vdW-DF3-opt1 run on CsNaOsO4 in I-4 finished: volume = 22 Å³ per atom
evGW0@r2SCAN run on Zn4S2SeTe in Pm, under biaxial strain of -2.4% in the (001) plane finished: calculated band gap = 2.0 eV
DFT-PBEsol run on In2Au4SbAs in I4/mmm (remark: without LO-TO splitting) finished: highest zone-center phonon frequency = 152 cm⁻¹
hybrid DFT (HSE06) run on Li6TaBiO8 in Fmm2, -3% [010] uniaxial strain, lateral dimensions fixed finished: mean electron effective mass = 1.11 electron masses
DFT (r2SCAN) run on GaAl4P4As in R3m finished: calculated band gap = 1.7 eV
revM06 run on CsAgS3 in C2/c, under biaxial strain of +2% in the (001) plane finished: calculated smallest direct gap = 4.258 eV
DFT (r2SCAN) run on Pb2Cu2Cr2TeS5 in Pm finished: volume = 21 Å³ per atom
rVV10 run on FePt2Pd in Pmmm (remark: without LO-TO splitting) finished: highest zone-center phonon frequency = 202 cm⁻¹